With r²SCAN, we obtain for an extra Co atom in amorphous As2Se3 (charge +1, Fermi level at mid-gap, mean over cells' lowest sites) (remark: not checked against measurements; a learned potential made the glass; the guest binds to a flaw of the glass in some cells) an insertion energy relative to bulk Co of 0.14 eV and a solution energy relative to a free Co atom of -4.49 eV.
With G0W0@ωB97X-D3(BJ)//ωB97X-D3(BJ), we obtain for gaseous SiHF2Cl (name: chlorodifluorosilane) a negative of the energy of occupied level 7 relative to vacuum, counted from the highest, degenerate levels grouped of 17.6 eV and a negative of the energy of occupied level 8 relative to vacuum, counted from the highest, degenerate levels grouped of 18.3 eV.
Calculations on intragranular diffusion of Co in bulk Rh with PBEsol (remark: the same calculation in r2SCAN missed its lab check) yield a substitutional cobalt energy relative to the most stable cobalt state there of 0.00 eV and a relative energy of the substitutional Co–vacancy pair on Rh sites, referenced to the most stable Co state there of 2.05 eV.
Calculations on Ga-site Ca adjacent to N-site P (Ca(Ga)–P(N)) in wurtzite gallium(III) nitride (total spin moment of 0 μB in the +1 charge state and 1 μB in the 0 charge state, with a metastable structure in the +1 charge state) with HISS (remark: it has rearranged away from the named sites; a lower electronic state was found; such values missed their lab check) yield a lattice relaxation energy in charge state +1, starting from the relaxed structure of charge state 0 of 1.50 eV and a lattice relaxation energy in charge state 0, starting from the relaxed structure of charge state +1 of 3.12 eV.
With RPBE on rescaled r²SCAN geometries, we obtain for a pair of substitutional silicon (replacing aluminum) and interstitial hydrogen atoms in cubic aluminum [No. 225] (108-site cell, d_pair = 3.26 Å, 2 host neighbors in common, CN(H–Al) = 4) (remark: not checked against measurements) a pair binding energy (positive when binding is favorable) of -0.011 eV.
Calculations on Hf-site Sn adjacent to Hf-site Sn (Sn(Hf)–Sn(Hf)) in m-hafnia (charge +1, spin 1/2, about C1 symmetry, nucleus: Hf with 7 O at 2.03 to 2.21 Å, 2.18 Å from the atom with the most spin) with HSE06 (remark: the isotropic part lacks core polarization) yield an A_iso(¹⁷⁷Hf) of -16.4 MHz and a dipolar ¹⁷⁷Hf hyperfine coupling constant T (A∥ = a_iso + 2T) of -0.68 MHz.
Calculations on the band of the bend of SiH bonded to three Si (4 modes per cell) beside the reacting site before the step Ga(CH3)3(g) → Ga(CH3)2* + CH3* (at two bonded surface atoms (bare Si and bare Si)) on (110)-oriented silicon with hydrogen surface termination outside the reaction site (A_cell = 1.3 nm²) with rev-vdW-DF2 (remark: not checked against measurements) yield an IR intensity per cell with the field normal to the surface of 1.9 km/mol.
With r²SCAN ΔSCF on r²SCAN+rVV10 geometries, we obtain for a surface Ru atom (bonded to 9 Ru, and to O of the adsorbate; 0.1 Å above the adsorbate-free surface's top heavy atom; one of 2 alike) beside intact adsorbed 2,2,6,6-tetramethyl-3,5-heptanedione (enol) on adsorbate-free Ru (0001) facet (adsorption density 0.63 nm⁻²) (remark: its lab check passed, but had no case like this) a Ru 3d5/2 core-level binding energy relative to EF (calibrated against one experimental peak) of 279.72 eV, a Ru 3d5/2 binding energy shift relative to the substrate peak of -0.28 eV, an initial-state contribution to the Ru 3d5/2 core-level shift relative to the substrate peak of -0.20 eV and a Ru 3d5/2 XPS shift due to final-state effects, measured from the substrate's own peak of -0.08 eV.
Calculations on a C atom (bonded to H and 2 N; C-N 1.33 to 1.34 Å) of intact adsorbed 1,2,4-triazole on hydroxylated m-ZrO2(-111) slab with 4.5 bridge-bonded OH per nm² of surface (adsorption density 0.75 nm⁻²) with r²SCAN ΔSCF on r²SCAN+rVV10 geometries (remark: not checked against measurements) yield a core-level C 1s binding-energy shift (relative to C bonded to H and 2 N in gaseous triazole, 1.32 and 1.34 Å from its heavy neighbours) of -0.98 eV, an initial-state part of the C 1s shift (relative to C bonded to H and 2 N in gaseous triazole, 1.32 and 1.34 Å from its heavy neighbours) of 0.28 eV and a final-state (screening) part of the C 1s shift (relative to C bonded to H and 2 N in gaseous triazole, 1.32 and 1.34 Å from its heavy neighbours) of -1.26 eV.
With r²SCAN, we obtain for P on N's site in wurtzite AlN [P63mc] (charge +4) (remark: such values missed their lab check, which had only other elements; metastable, as the same atoms form a lower defect; an unsure alignment) an initial-state ΔBE(Al 2p) vs. defect-free crystal (single atom at r = 2.2 Å from defect center) of 2.13 eV, an initial-state ΔBE(Al 2p) vs. defect-free crystal (single atom at r = 2.3 Å from defect center) of 2.16 eV, an initial-state ΔBE(Al 2p) vs. defect-free crystal (single atom at r = 2.6 Å from defect center) of 2.17 eV, an initial-state ΔBE(Al 2p) vs. defect-free crystal (single atom at r = 2.7 Å from defect center) of 2.38 eV, an initial-state ΔBE(Al 2p) vs. defect-free crystal (single atom at r = 3.2 Å from defect center) of 2.29 eV and an initial-state ΔBE(Al 2p) vs. defect-free crystal (single atom at r = 3.3 Å from defect center) of 1.71 eV.
With rev-vdW-DF2 with HSE06 band edges, we obtain for Zn on Cd's site in zinc-blende CdTe [F-43m] (with the pure elements as reservoirs) (remark: not checked against measurements) a formation energy with the Fermi level at midgap of -0.08 eV and a q minimizing the formation energy E_f(q) at EF = Eg/2 above the VBM of 0.00 e.
Calculations on the aqueous cleavage of the Si-O bond of Si(OH)3-OAs(OH)2 (a cluster model of arsenic-doped oxide) by OH⁻ with N(CH3)4⁺ (3 additional explicit water molecules, 1 M preassociated etchant, associative pathway) with PBE0-D3(BJ)/SMD//B3LYP-D4 (remark: this method missed its lab check) yield a ΔG‡(25 °C, largest rise from reactants or any earlier minimum) of 47.7 kJ/mol and a log₁₀(k_TST/s⁻¹) per bond (25 °C, [preassociated etchant] = 1 M) of 4.4.
Calculations on the etch step *TaOF + *F → TaOF2(g) (the Ta is an adatom, and takes F from the terrace) on (110) surface of tantalum carrying 0.8 F per nm² on the terrace (A = 1.23 nm² per surface cell) with transition-state theory on r²SCAN+rVV10 (remark: not checked against measurements; a higher saddle may lie on the way; the products lie above the transition state) yield a log10 of the rate coefficient for barrier crossing in s⁻¹ at 25 °C of 1.3, a log10 of the rate coefficient for barrier crossing in s⁻¹ at 250 °C of 6.2 and a log10 of the rate coefficient for barrier crossing in s⁻¹ at 600 °C of 8.8.
With PBEsol, we obtain for the band of the antisymmetric C-H stretch of CH3 bonded to two Zn (the higher in wavenumber of 2 such; one mode per cell) at the reacting site after the step AlMe2* → AlMe* + Me* (earlier: AlMe3 monomer dissociates at its bond to Me) on bare amorphous InGaZnO4 (A_cell = 1.2 nm²) (remark: not checked against measurements; one small patch, and a learned potential made the glass; the product may have lower forms) an IR intensity per cell with the field normal to the surface of 0.2 km/mol.
With r²SCAN+rVV10, we obtain for Se-site-doped 2H-MoSe2 (P63/mmc) with an atomic ratio F/(Se + F) of 1% (3.2×10²⁰ cm⁻³) (bulk layered crystal, periodic array of neutral dopants, at the undoped r2SCAN+rVV10 lattice, a competing form, site symmetry 3m) (remark: not checked against measurements) an energy relative to the preferred form with site symmetry m of 0.20 eV, an average distance from F to its nearest neighbors of 2.273 Å, a shift of F away from its nominal lattice site of 0.39 Å and a total magnetization per dopant atom of 0.99 μ_B.
Calculations on an O atom (bonded to 1 In and 2 Ga; 2.50 Å from the defect) at an O vacancy with one H 4.1 Å away (charge -1; as H on metal; the missing O was bonded to 1 In and 2 Ga; the metals nearest to the vacant site are In at 1.6 Å, In at 1.6 Å, In at 2.9 Å, In at 3.2 Å and Ga at 3.5 Å) in amorphous In-Ga-O with In:Ga = 2:1 with HSE06 on r²SCAN geometries (remark: such values missed their lab check; a learned potential made the glass; metals trap two of the electrons, and in HSE06 such forms are almost never as stable as charge +1) yield a nuclear quadrupole coupling constant C_Q of ¹⁷O of 6.22 MHz.
With transition-state theory on r²SCAN+rVV10, we obtain for the etch step Cl2(g) → Cl (on a further Si) + Cl (on the site's neighbour Si), with the surface's Si-Si parted, and Si-H formed (the first reaction of Cl2 near the Si-Si back bond of (*GeH)(*Si)2SiH) on H/Si0.5Ge0.5(100)-(2×1) at a coverage of one H on each dimer atom (near the site: one Si that starts bonded to Si at 2.35, Ge at 2.38, Ge at 2.40 and Ge at 2.41 Å, 1.22 nm² cell) (remark: this method missed its lab check on barriers; another bond may react more easily; one random arrangement of the alloy; the path was followed in a higher electronic state) a log₁₀[r(1 Torr, 25 °C)/s⁻¹] for reaction from the gas phase (r per free site) of 4.3, a log₁₀[r(1 Torr, 250 °C)/s⁻¹] for reaction from the gas phase (r per free site) of 3.8, a log₁₀[r(1 Torr, 600 °C)/s⁻¹] for reaction from the gas phase (r per free site) of 3.6, a log₁₀[k(25 °C)/s⁻¹] for reaction from the adsorbed complex of 9.3, a log₁₀[k(250 °C)/s⁻¹] for reaction from the adsorbed complex of 10.8 and a log₁₀[k(600 °C)/s⁻¹] for reaction from the adsorbed complex of 11.5.
With transition-state theory on r²SCAN+rVV10, we obtain for one He atom in In2O3 with an amorphous structure (at one cell's bottleneck, in a ring of 4 In and 4 O atoms, centred 1.41 Å from the nearest atom of the undisturbed glass, closest contact He to In 2.17 Å) (remark: not checked against measurements; a learned potential made the glass; bonds of the glass change; uncertain by an order of magnitude or more; a real film may be far more permeable) a log_10 of the 25 °C dilute-gas permeability through that cell, expressed in mol s⁻¹ m⁻¹ Pa⁻¹ of -37.6, a log_10 of the 200 °C dilute-gas permeability through that cell, expressed in mol s⁻¹ m⁻¹ Pa⁻¹ of -28.6 and a log_10 of the 400 °C dilute-gas permeability through that cell, expressed in mol s⁻¹ m⁻¹ Pa⁻¹ of -24.1.
With r²SCAN, we obtain for tin-doped AlP (F-43m) with a dopant concentration of 7.6×10²⁰ atoms/cm³ (3.12% of the aluminum replaced) (non-SOC calculation, ordered array of neutral impurities, host at its undoped r2SCAN lattice constants) (remark: not checked against measurements) a Fermi energy EF above the conduction-band minimum (CBM) of 0.335 eV.
With r²SCAN, we obtain for Br at the Cu(111)/β-Si3N4(0001) coincidence interface (lowest-energy site, one solute atom per 0.50 nm², 9:1 surface unit cell match, twist angle 0°, Si3N4 strain -0.3% and -0.3%) (remark: an idealized interface, with no sites tried inside the Si3N4) a nearest Cu neighbour distance from the Br solute of 2.41 Å, a nearest N neighbour distance from the Br solute of 3.08 Å, a net Bader charge of the Br solute of -0.45 e and a bromine solute atomic volume from Voronoi analysis of 15.6 Å3.
Calculations on an O atom (bonded to 4 Zn at 1.94 to 2.01 Å) in amorphous Ga-Zn-O with Ga:Zn = 1:1 (no defects, quench #4) with LAK on r²SCAN geometries (remark: such values missed their lab check; a learned potential made the glass) yield a nuclear quadrupole coupling constant C_Q of ¹⁷O of 2.59 MHz.
With LDA, we obtain for wurtzite Al0.75Sc0.25N alloyed with Mg and Si at 2.08% and 2.08% of the cation sites, respectively (cell and ions relaxed to zero stress, single Al34Sc12SiMgN48 SQS cell) (remark: the same calculation in HSE06 missed its lab check) a theoretical VBM–CBM gap (counting any defect levels) of 3.4 eV.
With r²SCAN, we obtain for a Zn atom (bonded to 5 O; to 4 O without the defect; 2.71 Å from the defect) at interstitial H (charge -1; as a hydroxyl; nearest metals Zn at 2.4 Å, Zn at 2.5 Å, Zn at 2.7 Å, Zn at 2.8 Å and In at 2.8 Å) in amorphous In-Zn oxide (In:Zn = 1:5) (remark: such values missed their lab check; a learned potential made the glass; it may ionize in a larger cell; metals trap two of the electrons, and in HSE06 such forms are almost never as stable as charge +1; includes a lasting rearrangement of the glass) a nuclear quadrupole coupling constant C_Q of ⁶⁷Zn of 11.3 MHz and a quadrupole asymmetry parameter η of 0.83.
With PBEsol on rescaled r²SCAN geometries, we obtain for a freestanding 2.83-nm-thick (001)-oriented thin film of tetragonal Os2Al3 [No. 139] (20 atomic planes, both surfaces ending in Al 1.26 Å above the adjacent Os plane as cut) (remark: not checked against measurements) an excess energy with respect to bulk at 0 K of 0.099 eV per atom and an energy relative to bulk, normalised to the nominal surface area (T = 0 K) of 1.64 J/m2.